First-principles data

ωB97M-V//ωB97X-D3(BJ) run on the gas-phase dissociative electron attachment e⁻ + MgMeCl → MgCl⁻ + CH3 (remark: not checked against measurements) finished: thermodynamic threshold (T = 0 K) = 1.21 eV
LC-ωPBE-D3(BJ)/SMD//B3LYP-D4 run on aqueous-phase reaction of HF2⁻ with Si(SiH3)(OH)F-SiH3 (Si cluster model) that breaks the Si-Si bond, plus 3 explicit H2O, etchant conc. 1 M, proceeding associatively (remark: this method missed its lab check; the change with temperature is unreliable) finished: decadic logarithm of the Eyring–Polanyi rate per bond in s⁻¹ at 80 °C with etchant at 1 mol dm⁻³ = 0.2
r2SCAN on r2SCAN+rVV10 geometries run on t-HfO2 (112) slab in vacuum (P42/nmc, 8 cation layers), indexed to lattice parameters 3.6, 3.6 and 5.2 Å, peroxo groups on both faces, from 1 added O per 36 Å² cell on each (remark: not checked against measurements) finished: specific surface energy (mean of both faces, relative to the crystal and free O2 at 0 K) = 1.6 J m-2, formation energy relative to monoclinic P21/c bulk and gas-phase O2 at 0 K = 587.4 meV per cation, bulk energy of the parent phase with respect to monoclinic P21/c bulk = 147.5 meV per cation, surface peroxide formation energy E_f per extra O atom (bare slab reference, O2 reservoir, negative if favorable) = -0.644 eV, magnitude of the vacuum-level step across the film = 1.07 eV
GGA-PBEsol run on Au2 cluster adsorbed on clean alpha-Al2O3(0001), prior to any reaction with the substrate (remark: the same calculation in r2SCAN+rVV10 missed its lab check; the flat form isn't level) finished: energy of the heaped or upright form less the flat-lying form = 0.35 eV